Simulation summary

1. YbLu2Te4 in R-3m: r2SCAN+rVV10 net magnetic moment μ 0.00 μB per atom
2. BiLi3Se3 in #173: GGA-PBE net magnetic moment μ 0.00 μB per atom
3. V7NaO8 in #225: r²SCAN net magnetic moment μ 0.00 μB per atom
4. K2Ag3I5 in P3m1: r2SCAN+rVV10 net magnetic moment μ 0.00 μB per atom
5. Sn2Hf5Se12 in #166: r2SCAN+rVV10 net magnetic moment μ 0.00 μB per atom
6. TaNS in #129: r²SCAN net magnetic moment μ 0.00 μB per atom
7. W2CoB2 in Immm: GGA-PBE net magnetic moment μ 0.00 μB per atom
8. PtGeTe in #198: r²SCAN net magnetic moment μ 0.00 μB per atom
9. AlY3 in #221: GGA-PBE net magnetic moment μ 0.00 μB per atom
10. PtIrV6 in #200: r²SCAN net magnetic moment μ 0.00 μB per atom
11. Mn2MgN2 in #12: r2SCAN+rVV10 net magnetic moment μ 0.00 μB per atom
12. PtKCsP2 in #63: r²SCAN net magnetic moment μ 0.00 μB per atom
13. Y2MnCo2 in Immm: r²SCAN net magnetic moment μ 0.00 μB per atom
14. L21 SnFeNi2: GGA-PBE net magnetic moment μ 0.82 μB per atom
15. BiPt2Sb in #187: r²SCAN net magnetic moment μ 0.00 μB per atom
16. TmPtIn in P-62m: GGA-PBE (remark: 4f moments left out) net magnetic moment μ 0.00 μB per atom